Task: estimate the r2SCAN+U result for Ca8Fe5Al3O20 (space group P1, #1).
Answer: magnetic moment 0.00 Bohr magnetons per atom

Task: estimate the DFT (r2SCAN) result for marcasite-type CoTe2.
Answer: absorption cross section per unit volume of a small sphere in water from 400 to 700 nm 12 μm²/μm³ and absorption cross section per unit volume of a small sphere in water from 700 to 1350 nm 7.0 μm²/μm³

Q: What does DFT (r2SCAN) give for NaNiUSe3 (space group Cmcm, #63)?
A: The N(E_F) including spin-orbit coupling is 0.40 per eV per atom.

Q: What does DFT (r2SCAN) give for NbNiPd (space group Pmmn, #59)?
A: The DOS at E_F is 0.62 per eV per atom.

Q: What does DFT (r2SCAN) give for K2Te2O7 (space group Imma, #74)?
A: The ΔH_f is -1.36 eV per atom.

Q: What does r2SCAN+rVV10 give for C16H11NO (space group P-1)?
A: The NN H–O separation is 0.99 Å, the NN C–H separation is 1.08 Å, the nearest-neighbour C–C distance is 1.21 Å, the NN C–N separation is 1.32 Å and the NN C–O separation is 1.43 Å.

Task: estimate the r2SCAN+rVV10 shifted to the HSE06 gap result for Tl(NH3)2Br (space group C2/c, #15).
Answer: direct absorption edge (α = 1 μm⁻¹) 4.49 eV, computed optical absorption onset relative to E_g 0.03 eV, direct absorption edge (α = 10 μm⁻¹) 4.60 eV, optical absorption coefficient for vertical transitions at a wavelength of 589 nm 0.00 per μm and ideal solar cell efficiency η (thickness L = 0.5 μm, direct absorption) 0.0 %

Q: What does DFT (r2SCAN) give for YCoH4 (space group Cmcm)?
A: The number of 4d electrons per yttrium atom in filled states is 2.0, the Y 4d-band center vs. VBM (occupied states) is -5.10 eV, the number of 3d electrons per cobalt atom in filled states is 7.9, the Co 3d-band center vs. VBM (occupied states) is -2.82 eV, the number of 1s electrons per hydrogen atom in filled states is 1.2 and the H 1s-band center vs. VBM (occupied states) is -6.56 eV.

Q: What does DFT (r2SCAN) give for Yb2Cu(BO3)2 (space group C2/m, #12)?
A: The ρλ along the worst axis is 166 ×10⁻¹⁶ Ω m² and the transport spin polarisation is -100 %.

Task: estimate the r2SCAN+rVV10 result for UTi3S8 (space group C2/m, #12).
Answer: ρλ along the worst axis 188 ×10⁻¹⁶ Ω m² and transport spin polarisation 96 %

Q: What does DFT (r2SCAN) give for Ca3MnN3 (space group Cmcm, #63)?
A: The average net Bader charge per Ca atom is 1.43 e, the average net Bader charge per Mn atom is 0.80 e and the average net Bader charge per N atom is -1.69 e.

Q: What does DFT (r2SCAN) give for Ti (space group Ibam, #72)?
A: The nearest-neighbour Ti–Ti distance is 2.72 Å.